First-principles data

Q: What does PBEsol give for the band of the bend of CH bonded to C and Si (the 2nd highest in wavenumber of 3 such; one mode per cell) at the reacting site after the step C2H2(g) → C2H2* (at the two atoms of one dimer (bare Si and bare Si)) on Si(001)-2×1 with all other surface sites capped by H (2.4 nm² supercell) (remark: not checked against measurements; the product may have lower forms; rough, from few k-points)?
A: The IR band intensity per simulation cell (sum over both field directions parallel to the surface) is 0.0 km/mol.

Task: estimate the RPBE//rev-vdW-DF2 result for the surface reaction Al(CH3CH(CH2)CH3)F(ads) → Al(CH3CH(CH2)CH3)(ads) + F(ads) on CoAl(110) with Al/Co termination.
Answer: Ea from the adsorbed reactant 0.58 eV

Q: What does HSE06 give for In-site Au in ZB InP (spin magnetic moments of 2 and 1 μB in charge states 0 and -1, respectively) (remark: the spin is unsure)?
A: The E(0/−) - E_VBM is 0.47 eV and the E_CBM - E(0/−) is 0.88 eV.

Task: estimate the B2GP-PLYP-D3(BJ)//ωB97X-D3(BJ) result for the gas-phase ion-pair formation e⁻ + HfMeCl → HfCl⁺ + CH3⁻ + e⁻ (remark: not checked against measurements).
Answer: thermodynamic threshold energy at 0 K 10.08 eV